First-principles data

formula & symmetry & theory & result & measured \\
\hline
CuAlBPN4 & I-4 & r2SCAN+rVV10 & volume 9 Å³/atom & - \\
Ti14SnV8CH3Se42 & R3 & r2SCAN+rVV10 & density 4.77 g/cm³; energy above competing phases 57 meV/atom; cohesive energy 4.54 eV/atom; states at Fermi level 0.37 per eV per atom & - \\
GdCu18In9Ga8O36 & P-3m1 & DFT-r2SCAN & energy above competing phases 79 meV/atom & - \\
copper(I) selenide (Cu2Se) & Pnnm & DFT-HSE06 & calculated band gap 0.0 eV & Cu2Se (phase not stated): band gap = 1.2 eV (298 K, direct) \\
Ni4SnSb12 & Im-3 & DFT-r2SCAN & density 7.61 g/cm³; energy above competing phases 74 meV/atom; cohesive energy 3.13 eV/atom; states at Fermi level 0.55 per eV per atom & - \\
Cs2Ba3Ag18 & R-3m & r2SCAN+rVV10 & shear modulus 11 GPa; Young's modulus 29 GPa & - \\
KTaO3 & Pm-3m & the study of doping limits (r2SCAN, against HSE06's band edges) & p-type doping limit above the valence-band top 0.91 eV; n-type doping limit below the conduction-band bottom -1.27 eV & - \\
NiPtO3 & P2_1/c & r2SCAN+U & shear modulus 88 GPa; Young's modulus 232 GPa & - \\
W12O35S & P4mm & DFT-HSE06 & volume 15 Å³/atom & - \\
NaHfIr4AlSi2 & P4/mmm & DFT-r2SCAN & energy of formation -0.8 eV/atom & - \\
ordered SiSe0.5S1.5 & P2_1/c & DFT-r2SCAN & shear modulus 9 GPa; Young's modulus 21 GPa & - \\
NASICON-type NaSn2(PO4)3 & R-3 & DFT-r2SCAN & energy of formation -2.3 eV/atom & - \\